Computed values

r²SCAN-L run on SnAuCu (F-43m) finished: energy of formation = -0.01 eV per atom